Simulation summary

Q: What does AM05 give for Pt$_{8}$Ge (I4/mmm, no. 139) (remark: doubtful: it includes the strain energy of another functional's geometry)?
A: The E$_{form}$ is -0.1 eV/atom.